First-principles data

Within HSE06, a vacancy of O next to a vacancy of O in wurtzite ZnO (P63mc) (charge +1, spin 1/2, about C1 symmetry, nucleus: Zn with 3 O at 1.93 Å, 3.3 Å from the atom with the most spin) (remark: this charge is never the stable one; the isotropic part lacks core polarization) is found to have a principal ⁶⁷Zn hyperfine value (smallest in size) of 60.1 MHz, a principal ⁶⁷Zn hyperfine value (middle in size) of 60.2 MHz and a principal ⁶⁷Zn hyperfine value (largest in size) of 77.0 MHz.

Li on Zn's site next to N on O's site in InGaZnO4 (P2/m) (Ga and Zn ordered in rows, charge -1, spin 1/2, on the O site with 2 Ga and 2 Zn at a mean 2.03 Å, about Cs symmetry, nucleus: Zn with 1 N at 1.96 Å and 3 O at 1.98 to 2.05 Å, 1.96 Å from the atom with the most spin) was studied in HSE06 (remark: the isotropic part lacks core polarization), where its principal ⁶⁷Zn hyperfine value (smallest in size) equals -25.4 MHz, its principal ⁶⁷Zn hyperfine value (middle in size) equals -26.5 MHz and its principal ⁶⁷Zn hyperfine value (largest in size) equals -29.8 MHz.